DFT results

- three-step CpRh(η4-C4H6)/NH3/H2 thermal ALD process for Rh on Rh(111), doses: 10 Pa for 2 s then 100 Pa for 10 s then 100 Pa for 10 s, with 5 s purges: a mean-field microkinetic model on rev-vdW-DF2 (worse than guessing on published processes) (remark: this model missed its lab check; the precursor already loosens a ligand as it lands; the model has no sink for the precursor's carbon, so any that stays limits growth; the precursor may go on decomposing, so the real window may end far lower; the film may be impure; the window has gaps) bottom of the ALD process temperature window, scan of 50–400 °C 50 °C
- thermal ALD of CoAl on Al/Co-terminated CoAl(110) from CoCp(CO)2, then Al(CH3)2Cl, then H2, doses: 10 Pa for 2 s then 100 Pa for 10 s then 100 Pa for 10 s, with 5 s purges: a mean-field microkinetic model on r2SCAN+rVV10//rev-vdW-DF2 (worse than guessing on published processes) (remark: this model missed its lab check; the model has no sink for the precursor's carbon, so any that stays limits growth; the slab's lower magnetic state isn't used; near this end, deposition starts late, within 200 more cycles; near this end, the cycles swing, perhaps falsely, and their mean is taken) bottom of the ALD process temperature window, scan of 50–400 °C 350 °C
- thermal ALD of IrAl on Al/Ir-terminated IrAl(110) from Ir(C2H4)2Cp, then Al(N(CH3)2)3, then H2, doses: 10 Pa for 2 s then 100 Pa for 10 s then 100 Pa for 10 s, with 5 s purges: a mean-field microkinetic model on r2SCAN+rVV10//rev-vdW-DF2 (worse than guessing on published processes) (remark: this model missed its lab check; the model has no sink for the precursor's carbon, so any that stays limits growth) bottom of the ALD process temperature window, scan of 50–400 °C 325 °C
- thermal ALD of Ir on Ir(111) from Ir(C2H4)2Cp, then chd, doses: 10 Pa for 2 s then 100 Pa for 10 s, with 5 s purges, chd: 1,3-cyclohexadiene: a mean-field microkinetic model on r2SCAN+rVV10//rev-vdW-DF2 (worse than guessing on published processes) (remark: this model missed its lab check; the model has no sink for the precursor's carbon, so any that stays limits growth) bottom of the ALD process temperature window, scan of 50–400 °C 225 °C
- thermal ALD of Mo on Mo(110) from MoOF4, then HI, then H2, doses: 10 Pa for 2 s then 100 Pa for 10 s then 100 Pa for 10 s, with 5 s purges: a mean-field microkinetic model on r2SCAN+rVV10//rev-vdW-DF2 (worse than guessing on published processes) (remark: this model missed its lab check; saturation is unsure, as dense layers rebuild the surface) bottom of the ALD process temperature window, scan of 50–400 °C 325 °C, top of the ALD temperature window over a 50 to 400 °C sweep 400 °C
- thermal ALD of RhSi on Si-terminated MnP-type RhSi(011) (axes b < a < c) from Rh(CH2CHCH2)3, then SiH4, then H2, doses: 10 Pa for 2 s then 100 Pa for 10 s then 100 Pa for 10 s, with 5 s purges: a mean-field microkinetic model on r2SCAN+rVV10//rev-vdW-DF2 (worse than guessing on published processes) (remark: this model missed its lab check; depends on steps whose barriers are unknown; growth from the precursor alone may be false; the precursor already loosens a ligand as it lands; the model has no sink for the precursor's carbon, so any that stays limits growth) bottom of the ALD process temperature window, scan of 50–400 °C 150 °C
- O3-based thermal ALD of ruthenium from [Ru(acac)2(CO)2] on Ru(10-15), doses: 10 Pa for 2 s then 100 Pa for 10 s, with 5 s purges, acac: acetylacetonate: a mean-field microkinetic model on optB88-vdW//rev-vdW-DF2 (worse than guessing on published processes) (remark: this model missed its lab check; every site acts as a step edge in the model; the precursor already loosens a ligand as it lands; the model has no sink for the precursor's carbon, so any that stays limits growth; saturation is unsure, as dense layers rebuild the surface) bottom of the ALD process temperature window, scan of 50–400 °C 225 °C
- thermal ALD of RuAl on Al-terminated RuAl(100) from RuF5, then Al(CH3)3, then H2, doses: 10 Pa for 2 s then 100 Pa for 10 s then 100 Pa for 10 s, with 5 s purges: a mean-field microkinetic model on optB88-vdW//rev-vdW-DF2 (worse than guessing on published processes) (remark: this model missed its lab check; saturation is unsure, as dense layers rebuild the surface; a dose's limit may be the assumed depth at some temperatures) bottom of the ALD process temperature window, scan of 50–400 °C 275 °C, top of the ALD temperature window over a 50 to 400 °C sweep 300 °C
- thermal ALD of CoSi2 on Si-terminated CoSi2(111) from CoCl2, then Si3H8, doses: 10 Pa for 2 s then 100 Pa for 10 s, with 5 s purges: a mean-field microkinetic model on rev-vdW-DF2 (worse than guessing on published processes) (remark: this model missed its lab check; growth from the precursor alone may be false; some by-products' volatility is assumed; saturation is unsure, as dense layers rebuild the surface; the precursor would condense; the film may be impure; a dose's limit may be the assumed depth at some temperatures; near this end, growth may be false, as a reactant would probably just condense) bottom of the ALD process temperature window, scan of 50–400 °C 175 °C
- thermal ALD of Ni2Si on Ni-terminated δ-Ni2Si(100) (b < a < c setting) using a Ni(PF3)4/SiCl4/H2 pulse sequence, doses: 10 Pa for 2 s then 100 Pa for 10 s then 100 Pa for 10 s, with 5 s purges: a mean-field microkinetic model on optB88-vdW//rev-vdW-DF2 (worse than guessing on published processes) (remark: this model missed its lab check; growth from the precursor alone may be false; near this end, growth that counts as self-limited may still rise with the dose) bottom of the ALD process temperature window, scan of 50–400 °C 400 °C, top of the ALD temperature window over a 50 to 400 °C sweep 400 °C
- thermal ALD of NiSi on Ni/Si-terminated NiSi(111) from Ni(tmeda)Cl2, then SiH4, then H2, doses: 10 Pa for 2 s then 100 Pa for 10 s then 100 Pa for 10 s, with 5 s purges, tmeda: tetramethylethylenediamine: a mean-field microkinetic model on r2SCAN+rVV10//rev-vdW-DF2 (worse than guessing on published processes) (remark: this model missed its lab check; growth from the precursor alone may be false; the model has no sink for the precursor's carbon, so any that stays limits growth; some by-products' volatility is assumed; the precursor may be bound too weakly, as this method favours another spin; a dose's limit may be the assumed depth at some temperatures) bottom of the ALD process temperature window, scan of 50–400 °C 250 °C
- thermal AB-cycle ALD of TaSi2 (A = TaBr5, B = Si3H8) on Si-terminated TaSi2(10-12), doses: 10 Pa for 2 s then 100 Pa for 10 s, with 5 s purges: a mean-field microkinetic model on r2SCAN+rVV10//rev-vdW-DF2 (worse than guessing on published processes) (remark: this model missed its lab check; some by-products' volatility is assumed; saturation is unsure, as dense layers rebuild the surface; a dose's limit may be the assumed depth at some temperatures) bottom of the ALD process temperature window, scan of 50–400 °C 350 °C, top of the ALD temperature window over a 50 to 400 °C sweep 400 °C
- thermally activated ALD of PtSi using Pt(CH2CHCH2)2/SiH4/H2 cycles on PtSi(011) terminated by silicon (cell edges b < a < c), doses: 10 Pa for 2 s then 100 Pa for 10 s then 100 Pa for 10 s, with 5 s purges: a mean-field microkinetic model on RPBE//rev-vdW-DF2 (worse than guessing on published processes) (remark: this model missed its lab check; growth from the precursor alone may be false; the model has no sink for the precursor's carbon, so any that stays limits growth; saturation is unsure, as dense layers rebuild the surface) bottom of the ALD process temperature window, scan of 50–400 °C 400 °C